Calculated properties

crystal, system, method, remark, result
gas-phase reaction Fe(Me-amd)3 + H2O → Fe(OH)(Me-amd)2 + HMe-amd, "Me-amd: N,N'-dimethylacetamidinato", ωB97M(2)//PBE0-D3(BJ), not checked against measurements; the saddle lies below the separated products; a ground state's spin is unsure; the barrier from the reactants' complex may be much higher, "activation enthalpy at 298 K (one step, from separated reactants) 7.0 kJ/mol"
the gas-phase reaction Al(CH3)2Cp → Al(CH3) + cyclo[CH(CH3)CHCHCHCH], -, optB88-vdW//PBE0-D3(BJ), the same calculation in ωB97M-V missed its lab check on main-group barriers, activation enthalpy at 298 K (one step) 283.5 kJ/mol
gas-phase reaction ZrBr4 + HF → ZrFBr3 + HBr, -, PBE0-D3(BJ), not checked against measurements; the barrier from the reactants' complex may be much higher, "activation enthalpy at 298 K (one step, from separated reactants) 2.5 kJ/mol; activation entropy at 298 K and 1 bar (one step, from separated reactants) -126 J/(mol K)"
gas-phase reaction Mo(OEt)6 → Mo(OH)(OEt)5 + C2H4, -, r²SCAN-D4//PBE0-D3(BJ), not checked against measurements, activation enthalpy at 298 K (one step) 239.1 kJ/mol
gas-phase reaction SiMe3(OiPr) → SiHMe3 + Me2CO, -, ωB97M-V//PBE0-D3(BJ), not checked against measurements, activation enthalpy at 298 K (one step) 290.0 kJ/mol; Gibbs energy of activation at 298 K and 1 bar (one step) 293 kJ/mol; Gibbs energy of activation at 500 K and 1 bar (one step) 294 kJ/mol; Gibbs energy of activation at 700 K and 1 bar (one step) 296 kJ/mol
the gas-phase reaction GeMe3(O2CH) → GeHMe3 + CO2, -, PBE0-D3(BJ), not checked against measurements, activation enthalpy at 298 K (one step) 186.1 kJ/mol; activation entropy at 298 K and 1 bar (one step) -4 J/(mol K)
gas-phase formation of Si(CH3)3(OCHO) and CH4 from Si(CH3)4 and HCOOH by protonolysis, -, r²SCAN-D4//ωB97X-D3(BJ), the same calculation in ωB97M-V missed its lab check on activation energies, "activation enthalpy at 298 K (from separated reactants, singlet path) 149.8 kJ/mol"
gas-phase reaction Al(iPr-amd)3 + H2O → Al(OH)(iPr-amd)2 + HiPr-amd, "iPr-amd: N,N'-diisopropylacetamidinato", ωB97M-V//PBE0-D3(BJ), not checked against measurements; the barrier from the reactants' complex may be much higher, "activation enthalpy at 298 K (one step, from separated reactants) 48.9 kJ/mol; Gibbs energy of activation at 298 K and 1 bar (one step, from separated reactants) 96 kJ/mol; Gibbs energy of activation at 500 K and 1 bar (one step, from separated reactants) 129 kJ/mol; Gibbs energy of activation at 700 K and 1 bar (one step, from separated reactants) 162 kJ/mol"
gas-phase reaction Ge(OiPr)4 → GeH(OiPr)3 + Me2CO, -, ωB97M(2)//PBE0-D3(BJ), not checked against measurements, activation enthalpy at 298 K (one step) 244.2 kJ/mol
gas-phase reaction Zn(OMe)2 → ZnH(OMe) + HCHO, -, ωB97M-V//PBE0-D3(BJ), not checked against measurements, activation enthalpy at 298 K (one step) 155.1 kJ/mol; Gibbs energy of activation at 298 K and 1 bar (one step) 158 kJ/mol; Gibbs energy of activation at 500 K and 1 bar (one step) 159 kJ/mol; Gibbs energy of activation at 700 K and 1 bar (one step) 161 kJ/mol
gas-phase protolysis Rh(EtCp)(CO)2 + HI → RhI(CO)2 + EtCpH, EtCpH: 1-ethylcyclopentadiene, PBE0-D3(BJ)//ωB97X-D3(BJ), the same calculation in ωB97M-V missed its lab check on activation energies; the saddle lies below the separated products, "activation enthalpy at 298 K (from separated reactants, singlet path) 55.1 kJ/mol"
gas-phase reaction TaCl4(NHEt) → TaCl4(NH2) + C2H4, -, CCSD(T)//PBE0-D3(BJ), not checked against measurements, activation enthalpy at 298 K (one step) 274.6 kJ/mol